compound & space group & system & theory & remark & result \\
\hline
Mo2WAl & P4/mmm & - & PBEsol+DMFT & - & largest lasting moment of a d shell in the paramagnet 0.144 μB; largest instantaneous moment of a d shell 1.753 μB; mass enhancement of the quasiparticles 1.119 \\
Sr2Ir & Fm-3m, #225 & - & DFT (PBEsol) & - & electron-phonon coupling constant λ 0.394; electrons' mean free path at 300 K 5.058 nm \\
RbSeO4 & P-1, #2 & - & r2SCAN meta-GGA & doubtful: it relaxed to a cell whose proportions differ from the given one's by over 8% & lowest optical phonon at the zone centre (negative if imaginary) 40.91 cm⁻¹ \\
BaScZn2Ge2 & P-3m1, #164 & - & MACE-MPA-0 (machine-learned potential) & - & shear modulus (Hill average) 32.00 GPa; Young's modulus (Hill average) 79.72 GPa; elastic constant C11 107.4 GPa; elastic constant C12 29.70 GPa; elastic constant C13 36.17 GPa; elastic constant C33 63.30 GPa \\
GeBi2Se4 & R-3m, #166 & - & DFT-LDA & doubtful: the gap is so narrow that the bands may be crossed or inverted & theoretical smallest direct gap 0.100 eV \\
In2TeS4 & C2/m & -2.25% biaxial strain in the (001) plane & PBEsol+D3(BJ) & doubtful: it relaxed to a cell whose proportions differ from the given one's by over 8% & volume 22.8 Å³ per atom \\
CdZn2O3 & P63mc, #186 & - & DFT (PBEsol) & doubtful: differences from other cells or methods may come from unequal k-meshes, smearings or other settings & mean lattice thermal conductivity at 300 K 10.80 W/(m K); lattice thermal conductivity across the c axis at 300 K 12.65 W/(m K); lattice thermal conductivity along the c axis at 300 K 7.114 W/(m K); mean lattice thermal conductivity at 300 K with a single isotope of each element 11.40 W/(m K) \\
BeSn2ZnTe4 & C2/m, #12 & - & DFT (PBEsol) & - & energy of formation -0.13 eV per atom \\